Calculated properties

PBE0-D3(BJ)//ωB97X-D3(BJ) run on gas-phase dissociative ionization e⁻ + ZnEtF → ZnF + C2H5⁺ + 2 e⁻ (remark: not checked against measurements) finished: thermochemical reaction threshold ΔE(0 K) = 11.04 eV
optB88-vdW//rev-vdW-DF2 run on MoOF2 adsorbed on Mo(111) (remark: the same calculation in rev-vdW-DF2 missed its lab check on binding energies) finished: harmonic ΔG_ads at 200 °C, 10 Pa = -4.45 eV, harmonic ΔG_ads at 300 °C, 10 Pa = -4.15 eV, harmonic ΔG_ads at 400 °C, 10 Pa = -3.85 eV
RPBE//rev-vdW-DF2 run on I adatom on Si-terminated C54-TiSi2(111) with 8.8 preadsorbed Si atoms per nm², 1.36 nm² surface supercell (remark: the same calculation in rev-vdW-DF2 missed its lab check on clean surfaces) finished: adsorption energy E_ads (negative = bound) = -1.84 eV, adsorption energy penalty vs. the clean surface (positive = weaker binding) = 0.13 eV
ωB97X-D3(BJ) run on gas-phase adduct of IrCl3 with HI preceding protonolysis to IrCl2I and HCl, triplet state finished: Ir–Cl distance (bond broken in the reaction) = 2.25 angstrom, iridium-chlorine bond order from Mayer analysis for the bond that the reaction breaks = 0.95, H–I distance (bond broken in the reaction) = 1.62 angstrom, hydrogen-iodine bond order from Mayer analysis for the bond that the reaction breaks = 0.95, Ir–I distance (bond formed in the reaction) = 2.60 angstrom, Mayer bond order of the Ir–I bond formed in the reaction = 0.60
PBE0-D4//rev-vdW-DF2 run on solid Ga(C14H28NSi3)(Et)2 (C14H28NSi3 has SMILES C[Si](C)(C)[C-]([Si](C)(C)C)[Si](C)(C)c1ccccn1), molecular solid, space group: P-1, formula units per primitive cell: 2, packing: hypothetical, from the Al analog (remark: the same calculation in rev-vdW-DF2 missed its lab check on differences between like compounds) finished: static sublimation energy without vibrational contributions = 119.7 kJ mol⁻¹, sublimation enthalpy at 298 K from the static energy with a −2RT correction = 114.8 kJ mol⁻¹, D4 contribution to ΔE_sub (static) = 131.5 kJ mol⁻¹
transition-state theory on optB88-vdW//r²SCAN+rVV10 run on amorphous HfO2 with 6.7 OH per nm², reaction [C4H9S]* + HfCl4 → Cl* + [C4H9S]HfCl3 at a full inhibitor layer of butanethiol (bound by BuSH + OH* → C4H9S* + H2O; 3.3 per nm²), 1.19 nm² cell, gas at 10 Pa (remark: not checked against measurements; from a constrained structure, not a true saddle; one patch of a glass that a learned potential made; the products lie above the transition state; with estimated vibrations) finished: log10 of the forward rate constant from the adsorbed state (s⁻¹) at 250 °C = 2.8
r²SCAN+rVV10 run on AlMe3 adsorbed on fluorinated rutile GeO2(110), with 5.6 terminal F and 5.6 bridging F per nm², coverage 0.93 per nm², reacted: split into AlCH3 (on F and O) and C2H6 (unbound), 2 Al-C bonds opened and 1 C-C bond formed (remark: not checked against measurements; electrons probably enter the slab's conduction band, so it's sensitive to the cell and method; depends on the slab's thickness; counts from the monomer, though the vapour can be largely dimers) finished: adsorption energy with surface reaction, referenced to the gas-phase molecule (exothermic negative) = -2.15 eV
r²SCAN-D4//PBE0-D3(BJ) run on gas-phase reaction CdMe2 + H2O → CdMe(OH) + CH4 (remark: not checked against measurements; the barrier from the reactants' complex may be much higher) finished: single-step enthalpy of the transition state relative to separated reactants at 298 K = 67.8 kJ mol⁻¹
vdW-DF2 run on CO2 adsorbed on the clean Rh(111) surface, molecularly adsorbed at 1.01 per nm² (remark: the same calculation in r2SCAN+rVV10 missed its lab check) finished: adsorption energy (negative if bound) = 0.21 eV
r²SCAN+rVV10 run on polar orthorhombic (Pca21) ZrO2 with Nb on 12.5% of the cation sites and N on 6.25% of the anion sites, stress-free, one quasi-random Zr28Nb4O60N4 cell, uniform polarization reversal through the tetragonal structure (remark: this method missed its lab check; the tetragonal structure is distorted; real films switch at far lower fields) finished: intrinsic coercive field from max. dE/dP along the path, forward switching = 9.2 MV/cm, backward intrinsic coercive field (maximum-slope estimate from the switching path) = 10.6 MV/cm
RPBE run on a 5-atom Ti cluster on Al(111), unreacted with the surface (remark: the same calculation in r2SCAN+rVV10 missed its lab check; a larger cell may hold a lower, longer shape; rests on an intact structure that is metastable against reacting with the surface) finished: energy of the heaped or upright form less the flat-lying form = 0.46 eV
r²SCAN+rVV10 run on clean hexagonal La2O3(0001) surface, reaction La(acac)2* + Hacac(g) → La(acac)3* + H* (on O) at a top La atom (originally bonded to 6 O), surface unit cell of 1.20 nm² (remark: not checked against measurements; a state may be metastable; crowded by its periodic images) finished: ligand uptake energy (negative = exothermic) = -2.20 eV